According to DFT-r2SCAN, Ca$_5$Al$_2$P$_6$ [Pbam] (600 K) has a phonon thermal conductivity (κ$_{ph}$) of 2.3 W/m-K, a k$_L$ (no isotope scattering) of 2.3 W/m-K, a κ$_{ph}$ with boundary scattering for 100 nm grains of 1.9 W/m-K, a lattice contribution to the thermal diffusivity of 1.3 mm²/s, a C$_V$ of 1.83 MJ/(m³ K) and an anharmonic linewidth/frequency (heat-capacity-weighted, %) of 3.2.

According to r2SCAN+rVV10 and r2SCAN, GaAl$_2$Sb$_3$ [Cc] (remark: signs depend on the cell's orientation) has a piezoelectric constant d31 of 0.9 pC/N, a piezoelectric constant d32 of 0.9 pC/N, a piezoelectric constant d33 of -1.7 pC/N and a piezoelectric constant d35 of -0.1 pC/N.

At the r2SCAN+rVV10 level, SnBr$_2$ [Pnma] shows a maximum phonon frequency of 185 cm⁻¹, a zone-center wavenumber ν$_{LO}$ of the highest longitudinal mode of 185 cm⁻¹, a mean phonon frequency of 89 cm⁻¹, a Debye temperature θ$_D$ from the average phonon frequency of 170 K, a widest phononic band gap of 0 cm⁻¹ and an energy of zero-point lattice vibrations of 16.5 meV atom⁻¹.

At the DFT-r2SCAN level, YCo(CN)$_6$ [P6$_3$/mmc] shows a F$_{vib}$ including zero-point energy at 50 K of 110 meV atom⁻¹, a F$_{vib}$ including zero-point energy at 100 K of 108 meV atom⁻¹, a F$_{vib}$ including zero-point energy at 200 K of 98 meV atom⁻¹, a F$_{vib}$ including zero-point energy at 298 K of 81 meV atom⁻¹, a F$_{vib}$ including zero-point energy at 600 K of -2 meV atom⁻¹ and a F$_{vib}$ including zero-point energy at 1000 K of -162 meV atom⁻¹.

At the r2SCAN+rVV10 level, Rb$_2$(N$_3$)I [P4/mbm] shows a √⟨u²⟩ per Cartesian component for Rb at 298 K of 0.150 Å, a √⟨u²⟩ per Cartesian component for N at 298 K of 0.151 Å and a √⟨u²⟩ per Cartesian component for I at 298 K of 0.146 Å.

At the DFT-r2SCAN level, Sr$_2$Mg(BO$_3$)$_2$ [C2/m] shows a highest polar LO phonon frequency of 1388 cm⁻¹.

At the r2SCAN + spin-orbit coupling level, valence-band holes in half-Heusler HoPdBi (remark: The undoped crystal's own electrons and holes change the coefficient by 10 μV/K or more up to 10¹⁹ per cm³ at 300 K, up to 10²⁰ at 600 K and up to 10²⁰ at 900 K, and the second set's often at heavier doping and lower temperature too. Those values, of which some even have their sign reversed, hang on the gap, and on giving electrons and holes the same relaxation time. In the DFT code and without spin-orbit coupling, HSE06 gives these bands a gap of 0.15 eV) shows a Seebeck coefficient at 900 K and a carrier concentration of 1e+18 cm⁻³ of -41 μV/K, a Seebeck coefficient at 900 K and a carrier concentration of 1e+19 cm⁻³ of -26 μV/K and a Seebeck coefficient at 900 K and a carrier concentration of 1e+20 cm⁻³ of 81 μV/K.

At the DFT-r2SCAN level, the B 1s core level of Ni20Sn3B6 [Fm-3m] (reference: ZrB2, in space group 191) shows a binding energy relative to the Fermi level of 187.78 eV, a core-electron binding energy shift (ΔCEBE) of -0.12 eV, a core-level binding energy shift due to initial-state effects of 0.24 eV and a final-state part of the XPS binding energy shift of -0.36 eV.

According to r2SCAN + spin-orbit coupling, valence-band holes in BaLa$_2$ZnS$_5$ [I4/mcm] has a Seebeck coefficient at 300 K and a carrier concentration of 1e+18 cm⁻³ of 522 μV/K, a Seebeck coefficient at 300 K and a carrier concentration of 1e+19 cm⁻³ of 328 μV/K, a Seebeck coefficient at 300 K and a carrier concentration of 1e+20 cm⁻³ of 161 μV/K and a Seebeck coefficient at 300 K and a carrier concentration of 1e+21 cm⁻³ of 49 μV/K.

At the r2SCAN + spin-orbit coupling level, n-type conduction in ErPdSb [F$\bar{4}$3m] (remark: The undoped crystal's own electrons and holes change the coefficient by 10 μV/K or more up to 10¹⁸ per cm³ at 300 K, up to 10²⁰ at 600 K and up to 10²⁰ at 900 K, and the second set's often at heavier doping and lower temperature too. Those values, of which some even have their sign reversed, hang on the gap, and on giving electrons and holes the same relaxation time. In the DFT code and without spin-orbit coupling, HSE06 gives these bands a gap of 0.43 eV) shows a Seebeck coefficient at 900 K and a carrier concentration of 1e+18 cm⁻³ of 16 μV/K, a Seebeck coefficient at 900 K and a carrier concentration of 1e+19 cm⁻³ of -21 μV/K, a Seebeck coefficient at 900 K and a carrier concentration of 1e+20 cm⁻³ of -227 μV/K and a Seebeck coefficient at 900 K and a carrier concentration of 1e+21 cm⁻³ of -132 μV/K.

At the HSE06 + spin-orbit coupling level, valence-band holes in CsBaPS$_4$ [Pnma] shows a Seebeck coefficient at 900 K and a carrier concentration of 1e+18 cm⁻³ of 715 μV/K, a Seebeck coefficient at 900 K and a carrier concentration of 1e+19 cm⁻³ of 516 μV/K, a Seebeck coefficient at 900 K and a carrier concentration of 1e+20 cm⁻³ of 318 μV/K and a Seebeck coefficient at 900 K and a carrier concentration of 1e+21 cm⁻³ of 126 μV/K.

According to DFT-r2SCAN, NiHf2S4 [Cm] (at 600 K) has a grain-interior phonon thermal conductivity parallel to a at 100 nm grain size of 1.8 W/m-K, an intragrain lattice thermal conductivity along b for a grain size of 100 nm of 3.4 W/m-K and a c-axis κ$_{ph}$ within one 100 nm crystallite of 2.8 W/m-K.

According to r2SCAN+U, TiWO$_4$ [P2/m] has a root-mean-square displacement of titanium atoms along a at 298 K of 0.082 Å, a root-mean-square displacement of titanium atoms along b at 298 K of 0.072 Å, a square root of the c-axis mean-square displacement (MSD) of Ti at 298 K of 0.083 Å, a root-mean-square displacement of tungsten atoms along a at 298 K of 0.055 Å, a root-mean-square displacement of tungsten atoms along b at 298 K of 0.065 Å and a square root of the c-axis mean-square displacement (MSD) of W at 298 K of 0.054 Å.

At the DFT-r2SCAN level, melilite-type Ba$_2$MgGe$_2$O$_7$ (300 K) shows a grain-interior phonon thermal conductivity parallel to a at 100 nm grain size of 1.9 W/m-K, an intragrain lattice thermal conductivity along b for a grain size of 100 nm of 1.9 W/m-K and a c-axis κ$_{ph}$ within one 100 nm crystallite of 1.6 W/m-K.

At the DFT-HSE06 level, Sr2ZrIrO6 [No. 14] shows a clamped-ion dielectric permittivity ε(∞) of 5.72, a refractive index n of 2.39, a double refraction of 0.139, a normal-incidence reflectance below the band gap of 0.168 and an electronic polarizability volume of 19.0 Å³ per formula unit.

At the r2SCAN + spin-orbit coupling level, n-type conduction in orthorhombic CaF$_2$ shows a Seebeck coefficient at 900 K and a carrier concentration of 1e+18 cm⁻³ of -664 μV/K, a Seebeck coefficient at 900 K and a carrier concentration of 1e+19 cm⁻³ of -467 μV/K, a Seebeck coefficient at 900 K and a carrier concentration of 1e+20 cm⁻³ of -278 μV/K and a Seebeck coefficient at 900 K and a carrier concentration of 1e+21 cm⁻³ of -116 μV/K.